Q: What does r²SCAN give for delta-VPO₅ (+2% uniaxial strain along [001], other dimensions held)?
A: The calculated band gap is 2.06 eV.

Task: estimate the PBEsol result for ZrIr7 (Fm-3m).
Answer: Poisson's ratio (Hill average) 0.255, longitudinal speed of sound in a polycrystal 5.464 km/s, transverse speed of sound in a polycrystal 3.132 km/s and elastic Debye temperature 423.6 K

Q: What does SevenNet-l3i5 (machine-learned potential) give for Ta₃Cr₂Rh (P4/mmm)?
A: The energy of formation is -0.20 eV/atom.

Task: estimate the LDA result for Ca₂B₂SiO₇ (P4̄2₁m) (remark: doubtful: it includes the strain energy of another functional's geometry).
Answer: energy of formation -3.19 eV/atom

Q: What does HSE06 give for NbRuCoGa (F4̄3m)?
A: The density of states within about 0.2 eV of the Fermi level is 0.243 states/eV per atom, the spin polarisation near the Fermi level is 99.91 % and the largest spin moment on one atom is 1.550 μB.

Q: What does r2SCAN+D3(BJ) give for HfPt₂S₂Se₄ (P3m1) (-2.4% biaxial strain in the (0001) plane)?
A: The volume is 21.4 Å³/atom.

Q: What does SCAN+rVV10 give for ZrNiSb (Cmcm)?
A: The energy of formation is -0.50 eV/atom.

Q: What does rVV10 give for V₃ReS₆Se₂ (Imm2)?
A: The energy of formation is -0.84 eV/atom.

Task: estimate the SCAN result for triclinic tetrathiafulvalene (C₆H₄S₄) (at 1.5 GPa) (remark: doubtful).
Answer: mean electron mass 2.39 m_e

Task: estimate the r²SCAN result for ordered In₀.₈Al₀.₂P₀.₈Sb₀.₂ (Imm2).
Answer: shear modulus (Hill average) 33.18 GPa, Young's modulus (Hill average) 85.26 GPa, Poisson's ratio (Hill average) 0.285, Vickers hardness (empirical estimate) 5.011 GPa and longitudinal speed of sound in a polycrystal 4.875 km/s

Q: What does PBEsol give for ordered CaHf₀.₅Zr₁.₅Ir₂ (C222)?
A: The calculated band gap is 0.00 eV.

Task: estimate the r²SCAN result for Ba₂Cu₂Cd₂Te₅ (P1) (P1 order with 59% unlike pairs) (remark: doubtful: it includes the strain energy of another functional's geometry).
Answer: energy of formation -0.91 eV/atom